Calculated properties

- C40 HfSn₂: r2SCAN reflectivity (450 nm) 56 %, reflectivity (550 nm) 55 %, reflectivity (633 nm) 59 %, reflectivity (650 nm) 60 %
- tetragonal ScCoRuSi₂ in I-4m2: r2SCAN reflectivity (450 nm) 42 %, reflectivity (550 nm) 44 %, reflectivity (633 nm) 52 %, reflectivity (650 nm) 53 %
- HfZr3P4 in Pm-3m: r2SCAN reflectivity (450 nm) 39 %, reflectivity (550 nm) 36 %, reflectivity (633 nm) 38 %, reflectivity (650 nm) 43 %
- orthorhombic Sc₃ZrNi₂ in Pmc2₁: r2SCAN reflectivity (450 nm) 45 %, reflectivity (550 nm) 50 %, reflectivity (633 nm) 50 %, reflectivity (650 nm) 51 %
- tetragonal K₂Sc₂Sb₂S in I4/mmm: r²SCAN+rVV10 reflectivity (450 nm) 43 %, reflectivity (550 nm) 34 %, reflectivity (633 nm) 30 %, reflectivity (650 nm) 30 %
- MgZr5Zn4 in P4/mmm: r2SCAN reflectivity (450 nm) 55 %, reflectivity (550 nm) 59 %, reflectivity (633 nm) 58 %, reflectivity (650 nm) 57 %
- rhombohedral Y₈Ga₃Te₄Se in R-3m: r²SCAN+rVV10 reflectivity (450 nm) 33 %, reflectivity (550 nm) 31 %, reflectivity (633 nm) 35 %, reflectivity (650 nm) 35 %
- Sc6MgSb2 in P-62m: r2SCAN reflectivity (450 nm) 39 %, reflectivity (550 nm) 41 %, reflectivity (633 nm) 44 %, reflectivity (650 nm) 46 %
- orthorhombic Hf₃GeN in Cmcm: r2SCAN reflectivity (450 nm) 43 %, reflectivity (550 nm) 47 %, reflectivity (633 nm) 49 %, reflectivity (650 nm) 50 %
- tetragonal Sc₃NiIr₂ in P4/mmm: r2SCAN reflectivity (450 nm) 34 %, reflectivity (550 nm) 44 %, reflectivity (633 nm) 56 %, reflectivity (650 nm) 58 %
- orthorhombic Nb₁₂PdIn₃ in Pmmm: r2SCAN reflectivity (450 nm) 58 %, reflectivity (550 nm) 61 %, reflectivity (633 nm) 65 %, reflectivity (650 nm) 65 %
- tetragonal Pt₅GeSb in P4/mmm: r2SCAN reflectivity (450 nm) 60 %, reflectivity (550 nm) 61 %, reflectivity (633 nm) 60 %, reflectivity (650 nm) 60 %
- Sr3AuAl3Si2 in P-62m: r2SCAN reflectivity (450 nm) 52 %, reflectivity (550 nm) 60 %, reflectivity (633 nm) 57 %, reflectivity (650 nm) 57 %
- tetragonal Ti₄WAu₃ in P4/mmm: r2SCAN reflectivity (450 nm) 48 %, reflectivity (550 nm) 55 %, reflectivity (633 nm) 55 %, reflectivity (650 nm) 54 %
- tetragonal BaSr₂MgO in P4/mmm: r²SCAN+rVV10 reflectivity (450 nm) 39 %, reflectivity (550 nm) 34 %, reflectivity (633 nm) 37 %, reflectivity (650 nm) 39 %
- rhombohedral La₂N in R-3m: r²SCAN+rVV10 reflectivity (450 nm) 26 %, reflectivity (550 nm) 42 %, reflectivity (633 nm) 57 %, reflectivity (650 nm) 57 %
- rhombohedral La₈Ir₃PtAu₄ in R-3m: r2SCAN reflectivity (450 nm) 33 %, reflectivity (550 nm) 53 %, reflectivity (633 nm) 71 %, reflectivity (650 nm) 70 %
- monoclinic CuSnO(AsO₄) in C2/c: r2SCAN reflectivity (450 nm) 11 %, reflectivity (550 nm) 12 %, reflectivity (633 nm) 10 %, reflectivity (650 nm) 11 %
- MgNi2Ga in P4/mmm: r2SCAN reflectivity (450 nm) 38 %, reflectivity (550 nm) 45 %, reflectivity (633 nm) 49 %, reflectivity (650 nm) 51 %
- trigonal Hf₆C₂N₃ in P-31m: r2SCAN reflectivity (450 nm) 38 %, reflectivity (550 nm) 43 %, reflectivity (633 nm) 46 %, reflectivity (650 nm) 47 %
- Ta2Co3Au2 in R-3m: r2SCAN reflectivity (450 nm) 49 %, reflectivity (550 nm) 50 %, reflectivity (633 nm) 56 %, reflectivity (650 nm) 56 %
- W3P in I-42m: r2SCAN reflectivity (450 nm) 58 %, reflectivity (550 nm) 57 %, reflectivity (633 nm) 62 %, reflectivity (650 nm) 63 %
- cubic Mg₃Mo₂Al₁₈ in Fd-3m: r2SCAN reflectivity (450 nm) 67 %, reflectivity (550 nm) 66 %, reflectivity (633 nm) 66 %, reflectivity (650 nm) 66 %
- tetragonal CaLaIn₂ in I4/mmm: r2SCAN reflectivity (450 nm) 51 %, reflectivity (550 nm) 54 %, reflectivity (633 nm) 57 %, reflectivity (650 nm) 57 %